Calculated properties

GGA-PBEsol predicts that Al3 Ga1 N4 (P3m1) has a lattice parameter along the a axis of 3.130 Å, a unit-cell edge length c of 10.08 Å, a theoretical density of 4.013 g cm⁻³, a mean nearest-neighbour distance of 1.902 Å and an average distance from Ga to its 4 nearest neighbors of 1.934 Å.
GGA-PBEsol gives GeSi3C3Sn (R3m) a lattice parameter along the a axis of 3.340 Å, a unit-cell edge length c of 34.32 Å, a theoretical density of 4.683 g cm⁻³, a mean nearest-neighbour distance of 1.955 Å and a shortest interatomic distance of 1.862 Å.
GGA-PBEsol predicts that Ge substituting for Si in Hg6Si2O7 (C2/m) (1 in 4) has a lattice parameter along the a axis of 11.90 Å, a b-axis lattice constant of 7.649 Å, a unit-cell edge length c of 6.035 Å, a mean distance between the dopant and its 4 nearest neighbours of 1.756 Å and a lattice volume change on a per-atom basis of 1.439 %.
GGA-PBE gives Al2 C2 Hf1 Nb3 (P3m1) a lattice parameter along the a axis of 3.149 Å and a unit-cell edge length c of 14.07 Å.
GGA-PBEsol predicts that Cu substituting for Cd (site 2 of 2) in MgCd2HgTe4 (Cm) (25% Cu) has a lattice parameter along the a axis of 16.79 Å, a b-axis lattice constant of 4.504 Å, a unit-cell edge length c of 7.782 Å, a mean distance between the dopant and its 4 nearest neighbours of 2.572 Å and a lattice volume change on a per-atom basis of -4.458 %.
GGA-PBEsol predicts that a substitutional Mo impurity at the Hf site in Hf1 Si4 Ti1 (F222) (1 out of 6) has a lattice parameter along the a axis of 4.853 Å, a b-axis lattice constant of 8.329 Å, a unit-cell edge length c of 8.650 Å, a mean distance between the dopant and its 10 nearest neighbours of 2.669 Å and a lattice volume change on a per-atom basis of -1.635 %.
GGA-PBEsol predicts that a substitutional Fe impurity at the Ni site (next to 2 Ge and 1 Si) in Ge1 Ni2 Si1 Sr2 (Pmm2) (dopant: Fe, 12.5%) has a lattice parameter along the a axis of 4.002 Å, a b-axis lattice constant of 4.632 Å, a unit-cell edge length c of 6.918 Å, a mean distance between the dopant and its 3 nearest neighbours of 2.334 Å and a lattice volume change on a per-atom basis of 0.321 %.
GGA-PBEsol gives Mg1 O2 Zn1 (R-3m) (biaxial ε_∥ = -3% in (0001) ∥ {111}_cubic) a lattice parameter along the a axis of 2.917 Å and a unit-cell edge length c of 14.90 Å.
r²SCAN gives a substitutional S impurity at the Te site (site 2 of 6) in Cd1 Te6 Zn5 (P1) (1 out of 12) a lattice parameter along the a axis of 4.327 Å, a b-axis lattice constant of 7.520 Å, a unit-cell edge length c of 11.46 Å, a mean distance between the dopant and its 4 nearest neighbours of 2.425 Å and a lattice volume change on a per-atom basis of -2.854 %.
r²SCAN predicts that Zr substituting for Ta (3-fold site) in Ta3AlC2 (P63/mmc) (16.7% Zr) has a lattice parameter along the a axis of 3.138 Å, a unit-cell edge length c of 19.22 Å, a mean distance between the dopant and its 3 nearest neighbours of 2.250 Å and a lattice volume change on a per-atom basis of 3.168 %.
r²SCAN predicts that a substitutional Zn impurity at the In site in In1 O7 Sc1 Si2 (C2) (1 out of 4) has a lattice parameter along the a axis of 6.549 Å, a b-axis lattice constant of 8.557 Å, a unit-cell edge length c of 4.710 Å, a mean distance between the dopant and its 6 nearest neighbours of 2.153 Å and a lattice volume change on a per-atom basis of -0.664 %.
GGA-PBEsol gives Al1 Ga1 N3 Sc1 (Imm2) a lattice parameter along the a axis of 3.001 Å, a b-axis lattice constant of 4.342 Å, a unit-cell edge length c of 8.954 Å, a theoretical density of 5.230 g cm⁻³, a mean nearest-neighbour distance of 2.068 Å and an average distance from Ga to its 6 nearest neighbors of 2.136 Å.
GGA-PBE predicts that a substitutional S impurity at the P site (site 2 of 5) in a sheet of As1 Ge5 P5 Si1 (dopant: S, 20%) has a lattice parameter along the a axis of 3.640 Å, a b-axis lattice constant of 22.92 Å, a thickness t measured between outermost atomic centres of 4.836 Å, a mean distance between the dopant and its 3 nearest neighbours of 2.511 Å and an areal strain based on area per atom of 6.261 %.
r²SCAN predicts that Cs1 O6 Os2 (I41/amd) has a lattice parameter along the a axis of 7.177 Å and a unit-cell edge length c of 10.15 Å.
r²SCAN gives GaAlSb2 (Cm) (remark: doubtful: the cells may differ in a second way, such as a distortion that only some of them made, so their differences needn't come from the stated change) a lattice parameter along the a axis of 5.973 Å, a b-axis lattice constant of 5.661 Å, a unit-cell edge length c of 5.929 Å, a theoretical density of 6.146 g cm⁻³, a mean nearest-neighbour distance of 2.839 Å and an average distance from Al to its 5 nearest neighbors of 2.894 Å.
GGA-PBEsol predicts that Al1 Ge21 Si2 (P1) has a lattice parameter along the a axis of 7.991 Å, a b-axis lattice constant of 7.992 Å and a unit-cell edge length c of 10.62 Å.
GGA-PBEsol gives Ca1 F6 Rb2 Zn1 (P4/mmm) a lattice parameter along the a axis of 4.325 Å and a unit-cell edge length c of 8.426 Å.
r²SCAN predicts that a substitutional Sb impurity at the Pb site (site 2 of 2) in O6 Pb2 Sn1 Ti1 (R3m) (1 out of 6) has a lattice parameter along the a axis of 5.733 Å, a unit-cell edge length c of 14.15 Å, a mean distance between the dopant and its 3 nearest neighbours of 2.049 Å and a lattice volume change on a per-atom basis of 2.528 %.
GGA-PBEsol predicts that Si substituting for Al in C15 CaAl2 (Fd-3m) (1 in 16) has a lattice parameter along the a axis of 7.904 Å, a mean distance between the dopant and its 6 nearest neighbours of 2.790 Å and a lattice volume change on a per-atom basis of -1.228 %.
GGA-PBE gives Al1 As5 Ga5 P1 (Pm) a lattice parameter along the a axis of 6.991 Å, a b-axis lattice constant of 4.036 Å and a unit-cell edge length c of 9.874 Å.
GGA-PBEsol predicts that a substitutional Ru impurity at the Co site (8-fold site) in Co4 Fe5 Pd1 (P4/mmm) (dopant: Ru, 25%) has a lattice parameter along the a axis of 2.689 Å, a unit-cell edge length c of 16.05 Å, a mean distance between the dopant and its 8 nearest neighbours of 2.556 Å and a lattice volume change on a per-atom basis of 1.582 %.
GGA-PBE gives a substitutional Zr impurity at the Lu site in Al2 Lu1 O6 Y1 (Imm2) (1 out of 4) a lattice parameter along the a axis of 5.261 Å, a b-axis lattice constant of 7.464 Å, a unit-cell edge length c of 5.252 Å, a mean distance between the dopant and its 5 nearest neighbours of 2.240 Å and a lattice volume change on a per-atom basis of -0.065 %.
r²SCAN gives a substitutional Co impurity at the Ni site in B2 C1 Ni2 Th1 (I4/mmm) (1 out of 10) a lattice parameter along the a axis of 3.684 Å, a unit-cell edge length c of 10.10 Å, a mean distance between the dopant and its 4 nearest neighbours of 2.066 Å and a lattice volume change on a per-atom basis of -0.200 %.
r²SCAN predicts that Hg6Se5Te (P3m1) has a lattice parameter along the a axis of 4.416 Å and a unit-cell edge length c of 21.71 Å.
PBE+D3(BJ) gives Mo1 Pd1 Se6 Ti1 (Cm) a lattice parameter along the a axis of 12.11 Å, a b-axis lattice constant of 3.255 Å, a unit-cell edge length c of 10.14 Å, a theoretical density of 6.642 g cm⁻³, a mean nearest-neighbour distance of 2.511 Å and a lattice parameter β (conventional cell) of 115.1 degrees.
GGA-PBEsol gives Ag5 Cu1 Sn2 (Pm) a lattice parameter along the a axis of 5.037 Å, a b-axis lattice constant of 4.679 Å and a unit-cell edge length c of 5.935 Å.
GGA-PBEsol predicts that SnGe (R3m) has a lattice parameter along the a axis of 4.312 Å, a unit-cell edge length c of 53.68 Å, a theoretical density of 5.514 g cm⁻³, a mean nearest-neighbour distance of 2.604 Å and an average distance from Ge to its 4 nearest neighbors of 2.593 Å.
r²SCAN predicts that As substituting for Se in rock-salt CaSe (Fm-3m) (1 in 16) has a lattice parameter along the a axis of 5.949 Å, a mean distance between the dopant and its 6 nearest neighbours of 2.984 Å and a lattice volume change on a per-atom basis of 0.320 %.
GGA-PBEsol gives a substitutional Hf impurity at the Nb site (site 1 of 2) in C3 Nb2 Ta3 V1 (P3m1) (1 out of 8) a lattice parameter along the a axis of 3.076 Å, a unit-cell edge length c of 14.59 Å, a mean distance between the dopant and its 3 nearest neighbours of 2.230 Å and a lattice volume change on a per-atom basis of 0.529 %.
GGA-PBEsol predicts that TiV3O8 (C2/m) has a lattice parameter along the a axis of 9.101 Å, a b-axis lattice constant of 5.681 Å and a unit-cell edge length c of 4.552 Å.
GGA-PBEsol predicts that Ti12Si12C23As (P3m1) has a lattice parameter along the a axis of 6.385 Å and a unit-cell edge length c of 16.12 Å.
GGA-PBE predicts that a substitutional Mn impurity at the Ru site in Ag1 Al1 Rh1 Ru1 (F-43m) (1 out of 8) has a lattice parameter along the a axis of 6.190 Å, a mean distance between the dopant and its 8 nearest neighbours of 2.709 Å and a lattice volume change on a per-atom basis of 0.339 %.